Simulation summary

| compound | symmetry | theory | remark | GaSe2–AlSe2 mixing energy (P-1 endmembers as reference) [meV/atom] |
|---|---|---|---|---|
| triclinic GaAlSe4 | P1 | optB86b-vdW | doubtful: it includes the strain energy of another functional's geometry | 1.335 |